Calculated properties

cadmium mercury telluride (CdHg2Te3) (I-4m2, no. 119), (100) slab, 6.9 Å thick film
functional: r²SCAN
electron affinity: 4.0 eV

Ga2Al3PAs4 (R3m, no. 160), (11-20) slab, 8.0 Å thick film
functional: SCAN+rVV10
electron affinity: 4.2 eV

CdPSe2S (C2/m, no. 12), ultrathin sheet, number of layers: 2
functional: LDA+SOC
electron affinity: 4.6 eV

silver copper fluoride (AgCuF6) (R-3, no. 148), (10-10) slab, 4.5 Å thick film
functional: PBEsol
electron affinity: 8.2 eV

ScSeCl (Pmmn, no. 59), ultrathin sheet, number of layers: 3
functional: r2SCAN+D3(BJ)
electron affinity: 4.6 eV

Sr2CdTeO6 (C2/m, no. 12), (010) slab, 11.5 Å thick film
functional: mBEEF
electron affinity: 4.6 eV

In2SeS (Pmn21, no. 31), (110) slab, 3.8 Å thick film
functional: r²SCAN
electron affinity: 4.4 eV

CdAl4As4Se (R3m, no. 160), (11-20) slab, 6.1 Å thick film
functional: PBEsol
electron affinity: 4.9 eV

Pb3Zn2S2Te3 (Cm, no. 8), (010) slab, 6.1 Å thick film
functional: r2SCAN+rVV10
electron affinity: 4.6 eV

scandium niobium oxide (ScNbO4) (C2/c, no. 15), (010) slab, 15.7 Å thick film
functional: WC
remark: doubtful: the cells may differ in a second way, such as a distortion that only some of them made, so their differences needn't come from the stated change
electron affinity: 3.2 eV

strontium chromium manganese fluoride (SrCrMn2F8) (Cmmm, no. 65), (010) slab, 11.1 Å thick film
functional: HSE06
remark: not the ground state
electron affinity: 2.4 eV

indium sulfide (InS) (R-3m, no. 166), ultrathin sheet, number of layers: 1
functional: r2SCAN+D3(BJ)-ATM+SOC
electron affinity: 4.4 eV

tin oxide (SnO2) (Fd-3m, no. 227), (001) slab, 8.9 Å thick film
functional: r2SCAN+rVV10
electron affinity: 5.0 eV
experiment: SnO2 (P42/mnm): electron affinity = 4.8 eV

Cd5SSeTe3 (R3m, no. 160), (11-20) slab, 6.7 Å thick film
functional: HSE06
electron affinity: 3.7 eV

SrTiF6, (110) film, about 9 Å thick (on the ordered crystal's own axes), with Cl for the outermost F
functional: HISS
electron affinity: 4.6 eV

In4AlAsSb4 (Imm2, no. 44), (100) slab, 9.0 Å thick film
functional: vdW-DF
electron affinity: 3.8 eV